Ag2MgSiOSe3 (Cm, monoclinic) was studied in GGA-PBEsol, where its electronic density of states near the Fermi level (within about 0.2 eV) equals 0.052 states/eV per atom.
Sr3SiO (Imma) (+1% biaxial strain in the (100) plane) was studied in r²SCAN, where its energy relative to the unstrained structure equals 1.746 meV atom⁻¹ and its mean in-plane stress (negative in compression) equals 1.141 GPa.
In2PdY6 (P-62m, hexagonal) (shear strain of +1.2% between the [1-100] and [11-20] directions) was studied in r²SCAN, where its calculated VBM–CBM gap equals 0.00 eV.
Al5InAs4Sb2 (P3m1, trigonal) was studied in GGA-PBEsol, where its lowest zone-centre optic mode frequency (negative when imaginary) equals 27.14 cm-1.